| crystal | space group | system | functional | remark | result |
|---|---|---|---|---|---|
| wurtzite beryllium oxide | - | pair made of a B-on-Be substitution and a B-on-Be substitution, charge-state-specific ground-state geometry | HSE | not checked against measurements | defect relaxation volume for q = 0 2.3 Å³; dE_f/dε for biaxial strain in the (001) plane, tension positive, q = 0 -77 meV/%; strain derivative of the defect formation energy for uniaxial stress along [100] (tensile strain positive), charge state 0, minimum over defect orientations -176 meV/%; strain derivative of the defect formation energy for uniaxial stress along [100] (tensile strain positive), charge state 0, maximum over defect orientations 79 meV/% |
| zinc-blende GaAs | F-43m | Si on As's site next to a vacancy of As, in its lowest form at each charge | r²SCAN | - | defect relaxation volume for q = 0 -9.8 Å³; lower bound over defect orientations of the formation energy change per unit tensile biaxial strain in the (001) plane, defect charge 0 20 meV/%; biaxial strain coefficient of the defect formation energy ((001) plane, tensile positive), highest value over all orientations, charge state 0 92 meV/%; strain derivative of the defect formation energy for uniaxial stress along [110] (tensile strain positive), charge state 0, minimum over defect orientations -7 meV/%; strain derivative of the defect formation energy for uniaxial stress along [110] (tensile strain positive), charge state 0, maximum over defect orientations 98 meV/% |
| WC | P-6m2 | Br trapped at a vacancy of C, Br next to 6 W and 8 C | r²SCAN | rough, from a coarse k-mesh | relaxation volume 11.9 Å³ |
| zincite (zinc oxide) | - | pair made of an In-on-Zn substitution and a Cu-on-Zn substitution, charge-state-specific ground-state geometry | HSE | not checked against measurements | defect relaxation volume for q = 0 8.4 Å³; dE_f/dε for biaxial strain in the (001) plane, tension positive, q = 0 -121 meV/%; strain derivative of the defect formation energy for uniaxial stress along [100] (tensile strain positive), charge state 0, minimum over defect orientations -45 meV/%; strain derivative of the defect formation energy for uniaxial stress along [100] (tensile strain positive), charge state 0, maximum over defect orientations -29 meV/% |